DFT results

r²SCAN run on Pt5TlAs in P4/mmm finished: rigidity modulus = 52 GPa, Young's modulus E = 143 GPa
r²SCAN run on Bi7MoSi8O28 in P1 finished: rigidity modulus = 46 GPa, Young's modulus E = 119 GPa
r²SCAN run on Ni7Si in Fm-3m finished: rigidity modulus = 104 GPa, Young's modulus E = 271 GPa
r2SCAN+U run on In11VW12O48 in Cmmm finished: rigidity modulus = 93 GPa, Young's modulus E = 243 GPa
r²SCAN run on Ti5VC5 in C2/m finished: rigidity modulus = 163 GPa, Young's modulus E = 397 GPa
r2SCAN+rVV10 run on CoZrF6 in R-3 finished: rigidity modulus = 25 GPa, Young's modulus E = 54 GPa
r²SCAN run on Sc2Cu17 in R-3m finished: rigidity modulus = 46 GPa, Young's modulus E = 125 GPa
r2SCAN+rVV10 run on Sr3Ni2Cu4P6 in Immm finished: rigidity modulus = 52 GPa, Young's modulus E = 130 GPa
r2SCAN+rVV10 run on La2Bi in I4/mmm finished: rigidity modulus = 29 GPa, Young's modulus E = 73 GPa
GGA-PBEsol run on ScTaRu2 in Fm-3m finished: rigidity modulus = 109 GPa, Young's modulus E = 281 GPa
r²SCAN run on CaSbO3 in P21/c finished: rigidity modulus = 62 GPa, Young's modulus E = 163 GPa
r2SCAN+U run on Cu7NiCr8O32 in P-1 finished: rigidity modulus = 42 GPa, Young's modulus E = 107 GPa
r2SCAN+rVV10 run on Pb15TiO17 in Pmm2 finished: rigidity modulus = 22 GPa, Young's modulus E = 55 GPa
r2SCAN+U run on CaFeF5 in P21/c finished: rigidity modulus = 29 GPa, Young's modulus E = 74 GPa
r2SCAN+rVV10 run on CaSnN2 in Pna21 finished: rigidity modulus = 34 GPa, Young's modulus E = 92 GPa
r²SCAN run on InGeSe3 in R-3 finished: rigidity modulus = 14 GPa, Young's modulus E = 35 GPa
r2SCAN+rVV10 run on Mn5GeSi2 in Cmcm finished: rigidity modulus = 83 GPa, Young's modulus E = 210 GPa
r²SCAN run on RhRuO4 in Cmmm finished: rigidity modulus = 109 GPa, Young's modulus E = 288 GPa
r2SCAN+rVV10 run on Ag2Cd3Cl8 in C2/m finished: rigidity modulus = 10 GPa, Young's modulus E = 26 GPa
r2SCAN+U+rVV10 run on Fe11O12 in P-1 finished: rigidity modulus = 69 GPa, Young's modulus E = 184 GPa
r2SCAN+rVV10 run on Na2AgSb in Cmcm finished: rigidity modulus = 17 GPa, Young's modulus E = 42 GPa
r2SCAN+U run on Cs2CoSiO4 in I-4 finished: rigidity modulus = 25 GPa, Young's modulus E = 68 GPa
r2SCAN+rVV10 run on Sr5Ga2Bi in I4/mcm finished: rigidity modulus = 19 GPa, Young's modulus E = 47 GPa
r²SCAN run on Sc2GeSe in R-3m finished: rigidity modulus = 50 GPa, Young's modulus E = 125 GPa
r2SCAN+rVV10 run on A15 V3Ir finished: rigidity modulus = 138 GPa, Young's modulus E = 352 GPa
r2SCAN+U run on Ba15SrCu8O24 in C2 finished: rigidity modulus = 42 GPa, Young's modulus E = 109 GPa
r²SCAN run on Ti3MoGa2 in P-3m1 finished: rigidity modulus = 79 GPa, Young's modulus E = 202 GPa
r²SCAN run on Na2NiO3 in C2/m finished: rigidity modulus = 74 GPa, Young's modulus E = 183 GPa
r2SCAN+rVV10 run on SrSb2P in C2/m finished: rigidity modulus = 16 GPa, Young's modulus E = 43 GPa
r²SCAN run on Ca4Sb2Te in I-42d finished: rigidity modulus = 25 GPa, Young's modulus E = 63 GPa
r²SCAN run on MgTe2O5 in Pbcn finished: rigidity modulus = 40 GPa, Young's modulus E = 99 GPa
r2SCAN+rVV10 run on Sr2Ag3In in Cm finished: rigidity modulus = 16 GPa, Young's modulus E = 42 GPa